First-principles data

rev-vdW-DF2 run on bilayer of GaSe-type GaInS2 (S-Ga-In-S from the bottom) on HfSe2 in AbC BccB stacking, stacking listed bottom to top, anions in uppercase, layers strained to a common in-plane lattice constant (remark: not checked against measurements) finished: valence band maximum with respect to the top-surface vacuum level = -6.025 eV, conduction-band minimum (CBM) measured from the upper-surface vacuum level = -5.533 eV
rev-vdW-DF2 run on heterobilayer of PtSSe over GaS, AbbA CbA stacked, with the PtSSe layer's Se, Pt and S planes in that order going up, stacking listed bottom to top, anions in uppercase, layers strained to a common in-plane lattice constant (remark: not checked against measurements) finished: valence band maximum with respect to the top-surface vacuum level = -6.542 eV, conduction-band minimum (CBM) measured from the upper-surface vacuum level = -5.023 eV
rev-vdW-DF2 with spin-orbit coupling run on SWSe/SeWS bilayer of Janus WSSe in the AbA BcB configuration, εxx = εyy = -2%, atomic planes listed from the bottom, A/B/C for anions and a/b/c for cations (remark: not checked against measurements) finished: K-point valence band edge referenced to the upper vacuum level = -5.743 eV, fraction of the VBM state localized on layer 1 from the bottom = 1 %, fraction of the VBM state localized on layer 2 from the bottom = 99 %, conduction band edge at a fraction 0.56 of the path from Γ to K with respect to the vacuum level above the slab = -4.601 eV, CBM weight on layer 1 from the bottom = 56 %, CBM weight on layer 2 from the bottom = 44 %
rev-vdW-DF2 run on PtSSe(S-Pt-Se)/SnS2 in AbC AbC stacking, PtSSe on top and its atoms listed from the bottom, stacking listed bottom to top, anions in uppercase, layers strained to a common in-plane lattice constant (remark: not checked against measurements) finished: valence band maximum with respect to the top-surface vacuum level = -5.521 eV, conduction-band minimum (CBM) measured from the upper-surface vacuum level = -4.836 eV
HSE06 on r2SCAN+rVV10 geometries run on single-layer HfOI2 with the NbOI2-type structure, polar input structure, geometry optimized (remark: not checked against measurements; it has no polar well) finished: Γ-point valence band edge referenced to the upper vacuum level = -6.262 eV, vacuum-aligned CBM at the Gamma point (top-side vacuum reference) = -4.116 eV
HSE06 on r2SCAN+rVV10 geometries run on GaS multilayer of 4 layers with stacking sequence AbbA, BccB, CbbC, BaaB, stacking written from the bottom layer up, anion sites capitalized (remark: not checked against measurements) finished: VBM energy at 0.04 of the Γ→M path referenced to the vacuum level above = -6.282 eV, fraction of the VBM state localized on layer 1 from the bottom = 13 %, fraction of the VBM state localized on layer 2 from the bottom = 36 %, fraction of the VBM state localized on layer 3 from the bottom = 37 %, fraction of the VBM state localized on layer 4 from the bottom = 14 %, CBM energy at the M point referenced to the top-surface vacuum level = -3.739 eV
r2SCAN+rVV10 run on a bilayer of SnSSe (S-Sn-Se from the bottom) on GaSe in AbbA CaB stacking, sites lettered from the bottom, anions in capitals, strained to a common lattice (remark: not checked against measurements) finished: VBM relative to the vacuum level above (at 0.21 of the way from Γ to K) = -5.726 eV, fraction of the VBM state localized on layer 1 from the bottom = 92 %, fraction of the VBM state localized on layer 2 from the bottom = 8 %, CBM energy at the M point referenced to the top-surface vacuum level = -5.121 eV, CBM weight on layer 1 from the bottom = 1 %, CBM weight on layer 2 from the bottom = 99 %
LDA run on bilayer of SnSSe (S-Sn-Se from the bottom) on SnSSe (Se-Sn-S from the bottom) in AcB AcB stacking, stacking written from the bottom layer up, anion sites capitalized (remark: not checked against measurements) finished: valence band maximum with respect to the top-surface vacuum level = -6.136 eV, conduction-band minimum (CBM) measured from the upper-surface vacuum level = -5.350 eV
r2SCAN run on single-layer AlGaSe2Te with the α-In2Se3 structure, layer sequence Se–Al–Te–Ga–Se from the bottom, relaxed starting from the polar arrangement, bottom metal 4-fold, top metal 6-fold coordinated (remark: not checked against measurements; the polar form is unstable; another form is lower than the polar one) finished: valence band maximum with respect to the top-surface vacuum level = -5.337 eV, conduction-band minimum (CBM) measured from the upper-surface vacuum level = -5.163 eV
rev-vdW-DF2 with spin-orbit coupling run on SeMoS/SMoSe bilayer of Janus MoSSe in the AbA BcB configuration, 8 GPa pressure applied perpendicular to the layers, first letter is the lowest site, anion sites in capitals (remark: not checked against measurements) finished: Γ-point valence band edge referenced to the upper vacuum level = -4.424 eV, fraction of the VBM state localized on layer 1 from the bottom = 46 %, fraction of the VBM state localized on layer 2 from the bottom = 54 %, K-point conduction-band minimum (CBM) measured from the upper-surface vacuum level = -4.096 eV, CBM weight on layer 1 from the bottom = 100 %, CBM weight on layer 2 from the bottom = 0.00 %